At the DFT (PBEsol) level, perovskite CaTiO3 with 6 Nd for Ca and 6 Al for Ti in 8 formula units (one quasi-random cell, stress-free) (remark: not checked against measurements) shows an E − 0.25 E(perovskite CaTiO3) − 0.75 E(perovskite NdAlO3) of 46.3 meV per formula unit.